Crystal, Case, Functional, Remark, Result
amorphous Ta2O5 surface with an OH density of 4.7 nm⁻², "reaction O-[C3H9Si]* + Hf(NMe2)4 → O-Hf(NMe2)3* + [C3H9Si]NMe2 (Hf(NMe2)4 = tetrakis(dimethylamido)hafnium) at a full inhibitor layer of (dimethylamino)trimethylsilane (bound by SiMe3(NMe2) + H* → SiC3H9* + C2H7N; 3.9 per nm²), cell footprint 1.27 nm²", rev-vdW-DF2//r2SCAN+rVV10, "not checked against measurements; from a constrained structure, not a true saddle; one patch of a glass that a learned potential made; the slab has a lower form", energy of the transition state with respect to the separated reactants 2.69 eV; reaction barrier from the adsorbed state 3.31 eV
OH-terminated amorphous InGaZnO4 (6.9 OH nm⁻²), "F atom (in C5HF6O2; bonded to C; one of 6 alike) of reacted hexafluoroacetylacetone (enol) (split into C5HF6O2 (on Ga) and H (on O)), adsorbed at an areal density of 0.86/nm²", PBEsol ΔSCF on r2SCAN+rVV10 geometries, "its lab check passed, but had no case like this; one small patch, and a learned potential made the glass; the surface is metastable, as it has a lower form; other products may be lower", F 1s core-electron binding energy (CEBE) from the adsorbate-free substrate's vacuum level on a scale anchored to one measured line 693.35 eV
an isolated pair of neutral Br and Sr atoms, lowest electronic state found, scalar-relativistic r2SCAN, -, splitting between the two lowest-energy electron configurations found (R = 0.35 Å) 0.78 eV; splitting between the two lowest-energy electron configurations found (R = 0.45 Å) 0.67 eV; splitting between the two lowest-energy electron configurations found (R = 0.5 Å) 0.98 eV; splitting between the two lowest-energy electron configurations found (R = 0.9 Å) 0.39 eV; splitting between the two lowest-energy electron configurations found (R = 1 Å) 0.51 eV; splitting between the two lowest-energy electron configurations found (R = 1.2 Å) 0.60 eV
reaction [Zn(H2O)6]²⁺ + SO4²⁻ ⇌ [Zn(SO4)(H2O)5] + H2O in aqueous solution, "ligand, in any protonation state: sulfate", ωB97M-V/SMD//B3LYP-D4 with 12 explicit outer waters plus a DLPNO-CCSD(T) correction found without them, the same calculation in ωB97M-V/SMD missed its lab check; the method's mean absolute error on like measurements is 2.3 log units, log K for binding at 25 °C 4.2
bare bixbyite In2O3(111), "etch step CH3F(g) → CH3 (on 1 O) + F (on 2 In) (CH3F breaking its C-F bond), 1.78 nm² cell", r2SCAN+rVV10, not checked against measurements, activation energy Ea with respect to the adsorbed reactant state 1.66 eV; energy of the transition state with respect to the infinitely separated reactants 0.98 eV; reverse activation energy 3.18 eV
gas-phase dissociative ionization e⁻ + IrMe2 → IrMe + CH3⁺ + 2 e⁻, -, r2SCAN-D4//ωB97X-D3(BJ), not checked against measurements, thermochemical threshold Eth(0 K) 12.76 eV
t-HfO2:Pb (P42/nmc) with 6.25% Pb on the cation sublattice and 3.12% charge-compensating V_O on the O sublattice, "zero stress, one Hf30Pb2O62 special quasirandom structure (SQS)", LDA, "not checked against measurements; the tetragonal cell is distorted, and is tetragonal only on average", smallest pseudocubic lattice constant 5.056 Å; median of the three pseudocubic lattice parameters 5.064 Å; pseudocubic long-axis length 5.105 Å
adsorbate-free Ge-terminated Si(001) surface with 2×1 periodicity, "reaction In (adatom) + Ge (top layer) → In (top layer) + Ge (adatom) (incorporation of an adatom), cell cross-section 2.36 nm² parallel to the surface", r2SCAN+rVV10, not checked against measurements, incorporation energy ΔE (exothermic negative) 0.66 eV
"InCp adsorbed on hydroxylated wurtzite ZnO(10-10), with 3.0 terminal OH, 3.0 bridging OH and 3.0 H2O per nm²", "coverage 0.75 per nm², intact", r2SCAN+rVV10, not checked against measurements, adsorption energy (negative if bound) -0.55 eV
MoS2 monolayer, "recoil ejection of S from the surface, kick 25° from the outward normal at a random open azimuth to the S atom, which has 3 S-Mo bonds to the surface and is outermost, 1.40 nm² cell at 0 K", r2SCAN molecular dynamics, not checked against measurements, "residual outward Ek of escaped S (est., E_recoil = 7.01 eV) 0.33 eV; residual outward Ek of escaped S (est., E_recoil = 9.649 eV) 2.61 eV"
pseudomorphic gold on tungsten (110), θ = 3 ML, r2SCAN+rVV10, -, "vacuum level relative to the Fermi level 5.27 eV; shortest distance between the first layer and substrate W atoms 2.84 Å; QTAIM (Bader) charge per atom of the first layer -0.27 e; absolute value of the Hirshfeld-projected spin moment per atom, top layer 0.00 μB; εd − EF (top layer) -3.69 eV"
"Pca2₁ Hf0.5Zr0.5O2 with 3.12% Mg on cation sites, compensated by vacancies on 1.56% of O sites", "(001) film, -3% biaxial strain, Zr16Hf15MgO63 SQS cell, homogeneous polarization switching with polar and spacer layers interchanged", HSE06 on r2SCAN+rVV10 geometries, -, calculated electronic band gap (at the transition state) 5.43 eV
Pca2_1 HfO2 (100) slab in vacuum (6 cation layers), "c as the polar axis, 2 O removed from each side per 25 Å² cell, 2 F added for every O removed", r2SCAN+rVV10, not checked against measurements, cation Bader charge averaged over cation layer 1 on both sides (layer 1 = outermost) 2.74 e; cation Bader charge averaged over cation layer 2 on both sides (layer 1 = outermost) 2.66 e; cation Bader charge averaged over cation layer 3 on both sides (layer 1 = outermost) 2.66 e
"second transition state in the aqueous cleavage of the Si-O bond of SiH-O at a corner of the cage Si4O6, whose other corners bear H (a cluster model of hydrogen silsesquioxane) by HF", "3 further explicit waters, etchant at 1 mol/L, associative path; at this point: Si-O breaks and 2 H transfers", B3LYP-D4/C-PCM, -, Si-O bond distance (bond to the leaving group) 1.896 Å; imaginary-mode frequency νi (magnitude) 460 cm^-1
gaseous Ti(CF3)Cl3, -, PBE0-D3(BJ), -, total dipole moment 1.51 D; HOMO level -9.23 eV; calculated HOMO-LUMO energy gap 5.38 eV; ZPE 46.2 kJ mol⁻¹; standard-state entropy at 298 K 423 J/(mol K); harmonic frequency of the strongest IR band 1125 cm^-1
"EtI adsorbed on bare θ-TaN(0001), ending in Ta", "molecular adsorbate, areal density 1.12 nm⁻²", r2SCAN+rVV10, "the surface is metastable, as it has a lower form; at best metastable, as a reacted form is lower in r2SCAN+rVV10", shortest I_ads–Ta_surf bond distance 2.79 Å; largest I-C bond length change upon adsorption 0.148 Å; largest change in d(C–C) from the free to the adsorbed molecule -0.010 Å; largest C-H bond length change upon adsorption 0.009 Å